1. beta-trisilicon tetranitride, vacancy on the nitrogen sublattice, charge 0, spin 1/2, on the N site with 3 Si at a mean 1.73 Å, about Cs symmetry, nucleus: N with 3 Si at 1.73 to 1.74 Å, 1.74 Å from the atom with the most spin, mean of 2 alike: r2SCAN on HSE06 geometries (remark: in a test radical the isotropic part was over 25% off the all-electron value) isotropic part of the nitrogen-14 hyperfine tensor 19.3 MHz, ¹⁴N dipolar HFCC A_dip (A∥ = A_iso + 2A_dip) 2.27 MHz